Formula; Space group; Method; Plasma frequency [eV]; Rms Fermi velocity [×10⁵ m/s]; Resistivity times mean free path [×10⁻¹⁶ Ω m²]; Lowest plasma frequency [eV]; Highest plasma frequency [eV]; Resistivity times mean free path along best axis [×10⁻¹⁶ Ω m²]
CrMn4Al3; P4/mmm; r2SCAN; 3.02; 2.99; 18.9; 2.35; 4.05; 12.0
Ca2Pd4Ge3Bi; P-4m2, #115; r2SCAN; 4.88; 6.70; 14.3; 1.99; 5.81; 10.1
La4PdS7; C2/m, #12; r2SCAN; 0.73; 1.96; 218; 0.16; 1.20; 90.2
Sc3Mo; Pnma, #62; r2SCAN; 1.83; 2.11; 33.6; 1.63; 2.00; 27.6
Am2O2Br; C2/m, #12; r2SCAN; 0.36; 0.53; 231; 0.17; 0.43; 159
Ca3Ag2In; P4/mmm; r2SCAN; 5.38; 7.00; 13.9; 4.32; 5.84; 11.6
AgGaAl2; C2/c; r2SCAN; 8.52; 11.9; 8.46; 8.18; 8.98; 7.75
ZrTi2Pt9; P4/mmm, #123; r2SCAN; 2.03; 3.97; 57.1; 1.71; 2.17; 55.9
NiIrCu2; C2/m; r2SCAN; 5.04; 3.97; 8.99; 2.82; 6.54; 5.92
Y3CuAg2; P4/mmm, #123; r2SCAN; 4.79; 6.02; 13.1; 4.63; 4.87; 12.4
LaYFe2Si2; P4mm, #99; r2SCAN; 1.80; 1.89; 32.8; 1.68; 2.01; 26.9
CrPd5; P-62m, #189; r2SCAN; 4.26; 2.79; 8.96; 3.41; 4.63; 7.60